Calculated properties

Calculations on the hydrogen interstitial next to germanium at the silicon position in beta-silicon nitride (charge 0, spin 1/2, about Cs symmetry, nucleus: N with 2 Si at 1.72 to 1.73 Å and 1 Ge at 1.88 Å, 1.88 Å from the atom with the most spin, mean of 2 alike) with r²SCAN on HSE06 geometries (remark: this charge is never the stable one) yield a quadrupole coupling eQVzz/h of ¹⁴N of -2.34 MHz and a net spin on the atom (in its Voronoi cell) of 0.078 electrons. With r²SCAN on HSE06 geometries, we obtain for a nitrogen self-interstitial in aluminum nitride (AlN) (charge +1, spin 1, about Cs symmetry, nucleus: N with 4 Al at 1.84 to 1.91 Å, 2.78 Å from the atom with the most spin, mean of 6 alike) a quadrupole coupling eQVzz/h of ¹⁴N of -0.39 MHz and a net spin on the atom (in its Voronoi cell) of 0.032 electrons. With HSE06, we obtain for iron at the silicon position in sinoite (disilicon dinitride oxide) (charge +1, spin 3/2, about C1 symmetry, nucleus: N with 2 Si at 1.74 to 1.76 Å and 1 Fe at 1.80 Å, 1.8 Å from the atom with the most spin) (remark: the ground state is unsure; the sign means little, as η is near 1) a quadrupole coupling eQVzz/h of ¹⁴N of 3.02 MHz and a field-gradient asymmetry η of 0.90. With r²SCAN on HSE06 geometries, we obtain for a vacant nitrogen site next to iron at the gallium position in gallium nitride (GaN) (charge +1, spin 5/2, about Cs symmetry, nucleus: N with 1 Fe at 1.94 Å and 3 Ga at 1.95 to 1.96 Å, 1.94 Å from the atom with the most spin) a quadrupole coupling eQVzz/h of ¹⁴N of -0.54 MHz and a net spin on the atom (in its Voronoi cell) of 0.194 electrons. Calculations on nitrogen at the oxygen position next to magnesium at the silicon position in low quartz (silica) (charge 0, spin 1/2, about C1 symmetry, nucleus: N with 1 O at 1.34 Å, 1 Si at 1.79 Å and 1 Mg at 2.10 Å, part of the defect and with the most spin) with r²SCAN on HSE06 geometries yield a quadrupole coupling eQVzz/h of ¹⁴N of -6.37 MHz and a net spin on the atom (in its Voronoi cell) of 0.709 electrons. With r²SCAN on HSE06 geometries, we obtain for a vacant boron site in h-boron nitride [P63/mmc] (at the measured lattice, charge -2, spin 1/2, about Cs symmetry, nucleus: N with 3 B at 1.44 to 1.49 Å, 2.47 Å from the atom with the most spin, mean of 2 alike) a quadrupole coupling eQVzz/h of ¹⁴N of -0.13 MHz and a net spin on the atom (in its Voronoi cell) of 0.023 electrons. With r²SCAN on HSE06 geometries, we obtain for the nitrogen interstitial in monoclinic hafnium oxide (charge 0, spin 1/2, about C1 symmetry, nucleus: N with 1 O at 1.39 Å and 3 Hf at 2.19 to 2.77 Å, part of the defect and with the most spin) a quadrupole coupling eQVzz/h of ¹⁴N of -6.20 MHz and a net spin on the atom (in its Voronoi cell) of 0.696 electrons.